[ωB97M-V//PBE0-D3(BJ)] gas-phase reaction Fe(iPr-amd)3 + H2O → Fe(OH)(iPr-amd)2 + HiPr-amd, iPr-amd: N,N'-diisopropylacetamidinato (remark: not checked against measurements; a ground state's spin is unsure): Gibbs energy of reaction at 298 K and 1 bar = -7 kJ/mol, Gibbs energy of reaction at 500 K and 1 bar = -26 kJ/mol